Computed values

Calculations on an In atom (neighbours O at 2.08, 2.10, 2.14, 2.27 and 2.32 Å; nearest metal In at 3.23 Å; 3.03 Å from the defect) at interstitial H (charge 0; as H on metal; nearest metals Zn at 1.7 Å, In at 2.1 Å, Zn at 2.4 Å, Zn at 2.9 Å and In at 3.0 Å) in amorphous In-Zn-O with In:Zn = 1:1 with LAK on r2SCAN geometries (remark: a learned potential made the glass; the structure isn't a minimum in HSE06; this form is never the stable one in HSE06) yield an atomic s spin population ρs in the PAW sphere of -0.002 electrons, an on-site p spin magnetisation within the PAW radius of -0.002 electrons and an on-site d spin population (PAW sphere) of 0.000 electrons.

Calculations on a Ga atom (neighbours O at 1.80, 1.83, 1.85 and 1.86 Å; nearest metal In at 2.98 Å; 4.4 Å from the defect) at an O vacancy (charge +1; the missing O was bonded to 2 Ga and 1 Zn; nearest metals Ga at 1.8 Å, Zn at 2.1 Å, Ga at 2.7 Å, Zn at 3.1 Å and Zn at 3.6 Å) in low-density amorphous InGaZnO4 (5.24 g/cm³) with LAK on r2SCAN geometries (remark: a learned potential made the glass; this form is never the stable one in HSE06) yield an atomic s spin population ρs in the PAW sphere of 0.003 electrons, an on-site p spin magnetisation within the PAW radius of 0.003 electrons and an on-site d spin population (PAW sphere) of 0.001 electrons.

With LAK on r2SCAN geometries, we obtain for a Ga atom (neighbours O at 1.81, 1.83 and 1.87 Å; nearest metal Ga at 3.12 Å; 1.88 Å from the defect) with the most spin in its sphere at an O vacancy (charge +1; the missing O was bonded to 2 Ga and 1 Zn; nearest metals Ga at 1.9 Å, Zn at 1.9 Å, Ga at 1.9 Å, Ga at 3.1 Å and Ga at 3.3 Å) in amorphous phase of In-Ga-Zn-O with 1:2:1 cation stoichiometry (remark: a learned potential made the glass; the structure isn't a minimum in HSE06; this form is never the stable one in HSE06) an atomic s spin population ρs in the PAW sphere of 0.045 electrons, an on-site p spin magnetisation within the PAW radius of 0.066 electrons and an on-site d spin population (PAW sphere) of 0.006 electrons.

With LAK on r2SCAN geometries, we obtain for a Zn atom (neighbours O at 1.98, 2.00, 2.01 and 2.19 Å; H at 1.66 Å; nearest metal Ga at 3.02 Å; 1.66 Å from the defect) at interstitial H (charge 0; as H on metal; nearest metals Zn at 1.7 Å, Ga at 1.9 Å, In at 2.9 Å, Ga at 3.1 Å and In at 3.1 Å) in amorphous phase of In-Ga-Zn-O with 2:2:1 cation stoichiometry (remark: a learned potential made the glass; the structure isn't a minimum in HSE06; this form is never the stable one in HSE06) an atomic s spin population ρs in the PAW sphere of -0.005 electrons, an on-site p spin magnetisation within the PAW radius of 0.006 electrons and an on-site d spin population (PAW sphere) of 0.092 electrons.

With HSE06 on r2SCAN geometries, we obtain for a Ga atom (neighbours O at 1.84, 1.86 and 1.90 Å; nearest metal Zn at 2.68 Å; 3.86 Å from the defect) with the most spin in its sphere at an O vacancy holding one H (charge 0; as H on metal; the missing O was bonded to 1 Ga and 3 Zn; nearest metals Ga at 1.8 Å, Zn at 2.0 Å, Zn at 2.0 Å, Zn at 2.6 Å and In at 3.3 Å) in amorphous phase of In-Ga-Zn-O with 1:3:6 cation stoichiometry (remark: a learned potential made the glass; this form is never the stable one in HSE06) an atomic s spin population ρs in the PAW sphere of 0.117 electrons, an on-site p spin magnetisation within the PAW radius of 0.116 electrons and an on-site d spin population (PAW sphere) of 0.011 electrons.

With LAK on r2SCAN geometries, we obtain for an O atom (neighbours Ga at 1.86 Å (which has 3 O), Zn at 1.98 Å (4 O), In at 2.21 Å (6 O), In at 2.23 Å (6 O); 3.27 Å from the defect) at an O vacancy (charge +1; the missing O was bonded to 3 In and 1 Ga; nearest metals Ga at 1.8 Å, In at 2.3 Å, In at 2.6 Å, In at 2.7 Å and In at 3.7 Å) in amorphous phase of In-Ga-Zn-O with 3:2:1 cation stoichiometry (remark: a learned potential made the glass; this form is never the stable one in HSE06) an atomic s spin population ρs in the PAW sphere of 0.004 electrons and an on-site p spin magnetisation within the PAW radius of 0.038 electrons.

With LAK on r2SCAN geometries, we obtain for a Ga atom (neighbours O at 1.83, 1.89 and 1.90 Å; H at 1.57 Å; nearest metal Ga at 3.00 Å; 1.57 Å from the defect) at an O vacancy holding one H (charge 0; as H on metal; the missing O was bonded to 3 Ga; nearest metals Ga at 1.7 Å, Ga at 2.2 Å, Ga at 2.4 Å, Ga at 3.1 Å and Zn at 3.5 Å) in amorphous Ga-Zn oxide (Ga:Zn = 5:1) (remark: a learned potential made the glass; this form is never the stable one in HSE06) an atomic s spin population ρs in the PAW sphere of -0.008 electrons, an on-site p spin magnetisation within the PAW radius of 0.001 electrons and an on-site d spin population (PAW sphere) of 0.012 electrons.

With r²SCAN, we obtain for a Zn atom (neighbours O at 1.89, 1.98, 1.99 and 2.14 Å; H at 1.71 Å; nearest metal Zn at 2.77 Å; 1.71 Å from the defect) at interstitial H (charge 0; as H on metal; nearest metals Zn at 1.7 Å, Zn at 1.7 Å, Zn at 2.4 Å, Ga at 3.0 Å and Ga at 3.3 Å) in amorphous Ga-Zn-O with Ga:Zn = 1:5 (remark: a learned potential made the glass; this form is never the stable one in HSE06) an atomic s spin population ρs in the PAW sphere of -0.011 electrons, an on-site p spin magnetisation within the PAW radius of -0.011 electrons and an on-site d spin population (PAW sphere) of 0.100 electrons.